Calculations on interstitial Nb in diamond cubic Si in Fd-3m (net spin 2 μB at charge +1 and 1 μB at charge 0) with HSE06 (remark: such values missed their lab check) yield a relaxation energy (charge +1, from the geometry of charge 0) of 0.08 eV, a Huang Rhys factor (charge +1, from the geometry of charge 0) of 3.3, an effective phonon energy (charge +1, along the +1/0 configuration coordinate) of 24 meV, a relaxation energy (charge 0, from the geometry of charge +1) of 0.08 eV, a Huang Rhys factor (charge 0, from the geometry of charge +1) of 3.2 and an effective phonon energy (charge 0, along the +1/0 configuration coordinate) of 25 meV.

Calculations on Zr on Al's site paired with interstitial Al in Al3Zr in I4/mmm (lowest such form found, D023 structure) with PBEsol + dilute-defect thermodynamics with r²SCAN vibrations (remark: not checked against measurements) yield a log10 of the equilibrium concentration per lattice site at 400 °C (stoichiometric crystal) of -26.3, a log10 of the equilibrium concentration per lattice site at 400 °C (0.2 at.% excess Al) of -33.9 and a log10 of the equilibrium concentration per lattice site at 400 °C (0.2 at.% excess Zr) of -19.6.

With rev-vdW-DF2//r²SCAN+rVV10, we obtain for the reaction C5H7O2* + H2 → Hacac + H* at a full inhibitor layer of acetylacetone (enol) (bound by Hacac + OH* → C5H7O2* + H2O; 2.8 per nm²) on wurtzite-type CoO(0001) surface with a bridging OH coverage of 5.7 nm⁻² (model of the native oxide of Co) (1.40 nm² supercell) (remark: r2SCAN+rVV10 missed its lab check on layers' densities and losses; a higher saddle may lie on the way; this method nearly closes the oxide's gap) an activation barrier (from the adsorbed state) of 1.19 eV and a transition-state energy (relative to the separated reactants) of 1.09 eV.

Calculations on a Ga atom (bonded to 4 O; 2.98 Å from the defect) at interstitial H (charge +1; as a hydroxyl; nearest metals Zn at 2.4 Å, Zn at 2.6 Å, In at 2.7 Å, Ga at 3.0 Å and In at 3.0 Å) in amorphous InGaZnO4 (cooled at 270 K/ps) with r2SCAN (remark: not checked against measurements; a learned potential made the glass; includes a lasting rearrangement of the glass; without the cell's charged background, about 0.2 eV higher per unit of positive charge; with the core hole its sign may differ) yield an initial-state Ga 1s binding-energy shift (relative to its element's mean in the defect-free film) of -0.06 eV and an initial-state Ga 1s binding-energy shift (relative to the same atom without the defect) of 0.04 eV.

Calculations on (110) surface of CsCl-type RuAl after random deposition of 4.0 O atoms per nm² and annealing (average of 2 samples, 101 Å² surface supercell) with PBEsol + Boltzmann transport (remark: the same calculation in r2SCAN missed its lab check on pure metals) yield a diffuseness 1 - p of electron scattering (share of drift momentum lost, 0 if specular) of 0.755, an added resistivity times thickness per surface of a thick film (averaged over current directions) of 8.20 μΩ cm nm, an added resistivity times thickness per surface of a thick film (current along [001]) of 4.24 μΩ cm nm and an added resistivity times thickness per surface of a thick film (current along [1-10]) of 12.17 μΩ cm nm.

Calculations on CH3CHCHC on Si-terminated HfSi(210) (b < c < a setting) with rev-vdW-DF2 yield a net Bader charge on the adsorbate of -1.56 e, a work function change on adsorption (one adsorbate per 1.07 nm²) of -0.15 eV and a highest harmonic wavenumber of the adsorbate of 3010 cm-1.

With PBEsol on HSE06 geometries, we obtain for the point defect Cu_Si in 4H-SiC (4H polytype, charge -2, spin 1/2, on the hexagonal site of Si, about Cs symmetry, nucleus: Si with 4 C at 1.81 to 1.91 Å, 3.08 Å from the atom with the most spin, mean of 2 alike) a net spin on the atom (in its Voronoi cell) of 0.005 electrons.

With scalar-relativistic r²SCAN, we obtain for an isolated neutral F–Br atom pair (lowest-energy spin-unrestricted solution found) an expectation value of S² (1.6 Å apart) of 0.00.